{"formula": "wurtzite ZnO", "case": "lithium–vacancy complex (Li_Zn–V_O), charge 0, spin 1/2, about Cs symmetry, nucleus: O with 4 Zn at 1.94 to 2.00 Å, 3.22 Å from the atom with the most spin, mean of 2 alike", "xc": "r²SCAN on HSE06 geometries", "remark": "this charge is never the stable one; in a test radical the isotropic part was over 25% off the all-electron value", "isotropic ¹⁷O hyperfine coupling a [MHz]": -23.4, "axial ¹⁷O hyperfine coupling b (A∥ = a + 2b) [MHz]": -5.32}
{"formula": "bixbyite In2O3", "sg": "Ia-3", "case": "Na on In's site, on the In site with 6 O neighbours at a mean 2.18 Å, net spin 1 μB at charge -1 and 0 μB at charge -2", "xc": "r2SCAN meta-GGA", "remark": "one charge is never the lowest (negative U); the host also self-traps holes; such energies were too low in their lab check", "vertical photoionization energy (hole release from charge -1) [eV]": 0.90}